DFT results

Formula; Symmetry; System; Method; Remark; Result
antiperovskite MgCo₃C; -; point defect In_Mg, 25% In doping; r²SCAN+rVV10; -; "electronic DOS in a window of about ±0.4 eV centered on the Fermi energy 0.766 states/eV per atom; electron spin polarization in an energy window around E_F -22.71 %; total magnetic moment per cell 11.29 μB; max. atomic spin moment m_s 1.052 μB"
Mo₂Ir₃Co₃; P-6m2, No. 187; point defect Rh_Co, 1-in-9 replacement; r2SCAN; -; "electronic DOS in a window of about ±0.4 eV centered on the Fermi energy 0.593 states/eV per atom; electron spin polarization in an energy window around E_F -5.01 %; total magnetic moment per cell 10.34 μB; max. atomic spin moment m_s 1.569 μB"
GaAl2N2As; P3m1; -; HSE06; -; electronic DOS in a window of about ±0.4 eV centered on the Fermi energy 0.077 states/eV per atom
Ag₇Al; Fm-3m, No. 225; neutral point defect Alᵢ, 32 atoms/cell; HSE06; -; electronic DOS in a window of about ±0.4 eV centered on the Fermi energy 0.243 states/eV per atom
CaAu₂Si₂; I4/mmm, No. 139; neutral point defect V_Au, 25 atoms/cell; rev-vdW-DF2; -; electronic DOS in a window of about ±0.4 eV centered on the Fermi energy 0.322 states/eV per atom
LaIr₃Ni₂; P6/mmm, No. 191; neutral point defect V_La, 36 atoms/cell; r2SCAN; -; electronic DOS in a window of about ±0.4 eV centered on the Fermi energy 0.973 states/eV per atom
PdRh₂S₄; I4₁/amd, No. 141; neutral point defect Rh_S, 28 atoms/cell; HSE06; doubtful: the average over energy may be far from the value at the Fermi level itself, and can even change the other way; electronic DOS in a window of about ±0.4 eV centered on the Fermi energy 0.458 states/eV per atom
In₄HgSe₃; Pmn2₁, No. 31; neutral point defect Hg_In (site 1 of 3), 32 atoms/cell; HSE06; -; electronic DOS in a window of about ±0.4 eV centered on the Fermi energy 0.224 states/eV per atom
Ba₄BiSe₂; I4₁/amd, No. 141; point defect P_Se, 1-in-8 replacement; vdW-DF2; -; electronic DOS in a window of about ±0.4 eV centered on the Fermi energy 0.635 states/eV per atom
Ti₆Ga₂As; P-62m, No. 189; point defect Li_Ga, 16.7% Li doping; revTPSS; -; electronic DOS in a window of about ±0.4 eV centered on the Fermi energy 0.984 states/eV per atom
Fe₂NiGa inverse Heusler alloy; -; -; LDA; -; "electronic DOS in a window of about ±0.4 eV centered on the Fermi energy 0.767 states/eV per atom; electron spin polarization in an energy window around E_F -31.75 %; max. atomic spin moment m_s 2.528 μB"
Lu₅Ge₃O; P6₃/mcm, No. 193; neutral point defect V_Ge, 36 atoms/cell; HSE06; -; electronic DOS in a window of about ±0.4 eV centered on the Fermi energy 0.360 states/eV per atom
CoAgCu; C2/m, No. 12; neutral point defect V_Co, 36 atoms/cell; r2SCAN; -; "electronic DOS in a window of about ±0.4 eV centered on the Fermi energy 0.508 states/eV per atom; electron spin polarization in an energy window around E_F -45.32 %; total magnetic moment per cell 21.02 μB; max. atomic spin moment m_s 2.031 μB"
AgCu4Sn; F-43m; -; MS-PBEl; -; electronic DOS in a window of about ±0.4 eV centered on the Fermi energy 0.366 states/eV per atom
SrHgSn; Cmc21; neutral Sr vacancy, 24-atom cell; PBEsol; -; electronic DOS in a window of about ±0.4 eV centered on the Fermi energy 0.302 states/eV per atom
CaY₂Ag₆; P6/mmm, No. 191; neutral point defect Y_Ag, 27 atoms/cell; PBEsol; -; electronic DOS in a window of about ±0.4 eV centered on the Fermi energy 0.638 states/eV per atom
GdYC4; Cmmm; -; PBEsol; -; "electronic DOS in a window of about ±0.4 eV centered on the Fermi energy 0.317 states/eV per atom; electron spin polarization in an energy window around E_F -20.97 %; max. atomic spin moment m_s 6.733 μB; excess enthalpy over a mechanical mixture of I4/mmm YC₂ and I4/mmm GdC₂ 0.870 meV per atom"
Mg3Ag2Al7; R-3m; neutral Mg vacancy (20-fold site), 48-atom cell; TM; -; electronic DOS in a window of about ±0.4 eV centered on the Fermi energy 0.355 states/eV per atom
MgZrPd₂; Cmcm, No. 63; -; r²SCAN+SOC; -; electronic DOS in a window of about ±0.4 eV centered on the Fermi energy 0.602 states/eV per atom
LaCu2Zn2; I4/mmm; neutral Cu interstitial, 25-atom cell; r²SCAN-L; -; electronic DOS in a window of about ±0.4 eV centered on the Fermi energy 0.591 states/eV per atom
IrIn₂; Fm-3m, No. 225; -; r2SCAN; -; "electronic DOS in a window of about ±0.4 eV centered on the Fermi energy 0.460 states/eV per atom; G_VRH 35.99 GPa; Young's modulus E in the Hill approximation 98.13 GPa; C11 166.1 GPa; C12 96.52 GPa; C44 36.82 GPa"
Co₄InO₈; F-43m, No. 216; -; vdW-DF-C09; -; "electronic DOS in a window of about ±0.4 eV centered on the Fermi energy 0.880 states/eV per atom; electron spin polarization in an energy window around E_F -28.14 %; max. atomic spin moment m_s 0.205 μB"
Ta₆RhNi; Pm-3, No. 200; -; HSE12; -; electronic DOS in a window of about ±0.4 eV centered on the Fermi energy 0.477 states/eV per atom
La2Au3Ag; Fmmm; Hg substituting for Au (site 1 of 2), 1 in 18; r²SCAN+SOC; -; electronic DOS in a window of about ±0.4 eV centered on the Fermi energy 0.694 states/eV per atom